Crystal	Space group	Case	Method	Remark	Result
MgCdTeS	P3m1	(10-10) surface	r²SCAN+rVV10	-	surface energy σ 0.39 J/m^2
Ta4SiTe4	Pbam, No. 55	-	DFT (r2SCAN)	-	magnetization M 0.00 μB per atom
Y6N5	C2/m, No. 12	-	DFT (r2SCAN)	-	hydrogen adsorption energy calculated with the r²SCAN functional -0.94 eV; nitrogen adsorption energy calculated with the r²SCAN functional -3.58 eV; difference in adsorption energies (H minus N) at the r²SCAN level 2.636 eV
NaPt2Se3	P6_3mc, No. 186	-	r²SCAN+rVV10	-	bulk modulus 42 GPa
Ca4Ti3O10	Pbca	-	DFT (r2SCAN)	-	theoretical density 3.88 g/cm3; ΔE vs. competing phases 7 meV atom⁻¹; cohesion energy 6.40 eV per atom
MgCdSn2P4	I-4, No. 82	-	r²SCAN+rVV10	-	volume 25.0 A^3/atom
Dy2AlS	Cmcm, No. 63	neutral vacant Al site (VAl)	DFT (r2SCAN)	4f moments left out	vacancy-induced change in total magnetic moment 0.00 Bohr magnetons
LuAg4	I4/m	(121) surface	DFT (r2SCAN)	-	work function Φ 4.06 eV
In2Al4O9	P-3c1, No. 165	interstitial Co (Co_i)	DFT (r2SCAN)	-	Co-induced change in net cell magnetic moment (one atom added) 2.03 Bohr magnetons
GeS2	I-42d	interstitial H	the study of a defect (r²SCAN, against HSE06's band edges)	-	defect formation energy at mid-gap under the most favorable growth conditions 1.41 eV
fluorite-type PtGa2	Fm-3m, No. 225	(111) slab	RPA, on RPBE's structures	-	CO adsorption energy (RPA) -0.29 eV
Fe2Rh2Al	R-3m, No. 166	-	DFT (r2SCAN)	-	volume 13.2 A^3/atom